DFT results

Calculations on Na2Zn4W4SiO16F6 (C2/m, monoclinic) with r2SCANh, of the electrons alone, at long wavelengths yield a refractive index (RI) of 1.872 and a linear birefringence of 0.270.

Calculations on ScGaTi2Ta2O12 (Cmm2) with r2SCAN yield a mean atomic volume of 11.0 Å³ per atom.

Calculations on Lu3BiMo2O12 (P2/c, monoclinic) (temperature: 300) with HSE06 yield a phonon thermal conductivity in the direction of highest conductivity at room temperature from HSE06 Boltzmann transport calculations of 2.65 W/mK, an average isotopically pure lattice thermal conductivity at room temperature (BTE, HSE06) of 2.50 W/mK, a Γ_4ph/Γ_total of heat-carrying modes (300 K, BTE, HSE06) of 5.8 %, a mean free path above which phonons carry half of the heat at room temperature (Boltzmann transport, HSE06) of 26.7 nm, a κL along a at room temperature (HSE06, BTE) of 2.56 W/mK and a phononic thermal conductivity κph parallel to the crystallographic b axis at room temperature from the BTE at the HSE06 level of 2.65 W/mK.

With PBEsol, we obtain for Tb2MgNi6Al8Si (Cmmm, orthorhombic) (remark: 4f moments left out) a magnetic moment per atom of 0.00 μB per atom.

Calculations on CuBe2GaTe4 (I-42m, tetragonal) with HSE06 yield a theoretical minimum direct band gap of 2.30 eV.

With r2SCAN, we obtain for CoGa2 (P4/mmm, tetragonal) a largest site-resolved magnetic moment of 0.07 μB, a magnetisation μ0M of 0.02 T and an abs(P(EF)) of 4 %.

Calculations on the Sn3AsTe2 (01-11) surface (P-3m1, trigonal) with r2SCAN+rVV10 yield a surface formation energy of 0.43 J/m².

With HSE06+D3, we obtain for Zn2BeO3 (Cmc21, orthorhombic) a theoretical minimum direct band gap of 4.03 eV, a crystal density of 5.38 g/cm^3 and a ΔE vs. competing phases of 21 meV per atom.

With Boltzmann equation in the hybrid HSE06, we obtain for Cd2PI (P212121, orthorhombic) an avg. phonon linewidth/frequency (300 K, BTE, HSE06) of 30.90 %.

With r2SCAN, we obtain for VMo4GeB2 (I4/mcm, tetragonal) a ΔHf of -0.46 eV atom⁻¹.

With r2SCAN, we obtain for the FeIn (101) surface (P4/mmm, tetragonal) a surface formation energy of 0.70 J/m².

With r2SCAN+U, we obtain for Th2NpO6 (P-3m1, trigonal) a bulk modulus B of 203 GPa.

With r2SCAN, we obtain for Cu21OTe16 (Pm, monoclinic) a ΔHf of -0.09 eV atom⁻¹.

Calculations on SiCH3 (P-3) with r2SCAN+rVV10 yield a crystal density of 1.44 g/cm^3, a ΔE vs. competing phases of 68 meV per atom and an E_coh of 4.06 eV atom⁻¹.

Calculations on the TaReP2 (11-24) surface (P-6m2, hexagonal) with r2SCAN yield a surface formation energy of 1.80 J/m².

With r2SCAN, we obtain for the (010) surface of ZnSnO2 (Pca21) an ionization energy of 5.65 eV.